[r2SCAN+rVV10] AgTe2 in No. 194: interband part of Im ε(ω) at a photon energy of 0.5 eV = 29, interband part of Im ε(ω) at a photon energy of 0.75 eV = 16, interband part of Im ε(ω) at a photon energy of 1 eV = 10, interband part of Im ε(ω) at a photon energy of 1.25 eV = 7.4, interband part of Im ε(ω) at a photon energy of 1.5 eV = 11, interband part of Im ε(ω) at a photon energy of 2 eV = 14
[r²SCAN] Ba4SrAu in P21/m: zz component of the Sr electric-field-gradient tensor in its principal axis system = 1.53 ×10²¹ V/m², η of the EFG at Sr = 0.89, Sr quadrupolar coupling constant CQ (absolute value) = 11.3 MHz, max. NQR freq. (Sr) = 1.76 MHz
[r²SCAN] La3CeNd2N6 in No. 12: resistivity–mean free path product along the worst axis = 33.5 ×10⁻¹⁶ Ω m²
[r²SCAN] Zr5Pb3 in No. 193: density of states at the Fermi energy = 0.55 per eV per atom
[r2SCAN+U] CaCeInCl6 in No. 163: saturation magnetization = 0.039 T
[r²SCAN] BaSrGe in P4/nmm: Eg (r2SCAN, no SOC) = 0.10 eV
[r2SCAN shifted to the HSE06 gap] Cs5Rb3F8 in No. 166: threshold energy for direct absorption of 1 per micrometer = 7.65 eV, computed offset of the absorption onset above the band gap = 0.38 eV, threshold energy for direct absorption of 10 per micrometer = 8.41 eV, α at 589 nm (direct transitions only) = 0.00 per μm, photovoltaic efficiency limit of a 0.5 μm film from direct optical transitions = 0.0 %
[r²SCAN] sodium bismuth tetrafluoride in No. 123: ΔEf = -2.7 eV/atom
[r²SCAN] YRh4Sn3 in R-3m: interband part of Im ε(ω) at a photon energy of 0.5 eV = 82, interband part of Im ε(ω) at a photon energy of 0.75 eV = 37, interband part of Im ε(ω) at a photon energy of 1 eV = 20, interband part of Im ε(ω) at a photon energy of 1.25 eV = 19, interband part of Im ε(ω) at a photon energy of 1.5 eV = 14, interband part of Im ε(ω) at a photon energy of 2 eV = 14
[r²SCAN] Ag5Zn5Ga2 in No. 12: mean Bader effective charge QB of Ag = -0.23 e, mean Bader effective charge QB of Zn = 0.21 e, mean Bader effective charge QB of Ga = 0.03 e
[r²SCAN] BaAgCuF6 in No. 149: density of states effective mass for electrons = 3.9 m₀, Nc at 300 K = 1.9e+20 per cm³, energy of the next same-spin conduction band above the lowest conduction band = 0.13 eV, opposite-spin CB edge relative to the overall CB minimum = 3.34 eV, hole effective mass = 28 m₀, hole DOS effective mass = 19 m₀
[r2SCAN+rVV10] LiTl2PaS4 in No. 10: effective hole mass along the ab-plane normal = 0.36 m₀, effective mass of holes in the b direction = 1.6 m₀, hole eff. mass (a direction) = 2.4 m₀